Simulation summary

* CoAs6Te2 [P-62m]: LDA energy of formation 0.19 eV/atom
* BAl3Sb2As2 [Amm2]: PBEsol energy of formation 0.02 eV/atom
* SnCuO2 [Pm]: MACE-MPA-0 (machine-learned potential) energy of formation -0.99 eV/atom
* Na4MnF7 [I-4m2]: PBE+U energy of formation -2.87 eV/atom
* HfZrTi2O8 [I-4m2]: r2SCAN (remark: doubtful: it includes the strain energy of another functional's geometry) energy of formation -3.51 eV/atom
* Sc2BiAlO6 [P-6m2]: SevenNet-0 (machine-learned potential) energy of formation -2.58 eV/atom
* Mg2Mn2SeTe3 [P3m1]: SevenNet-l3i5 (machine-learned potential) (remark: not the ground state) energy of formation -0.50 eV/atom
* InGaAlP3 [Imm2]: PBEsol energy of formation -0.38 eV/atom
* ordered W0.5Mo0.5O3 [Pmma]: r2SCAN energy of formation -2.11 eV/atom
* Nb2S5 [C2]: MACE-MPA-0 (machine-learned potential) energy of formation -0.66 eV/atom
* W2O3S3 [Cmm2]: r2SCAN+rVV10 (remark: doubtful: it includes the strain energy of another functional's geometry) energy of formation -1.15 eV/atom
* Mn4Al3C2 [P4/mmm]: PBE energy of formation -0.07 eV/atom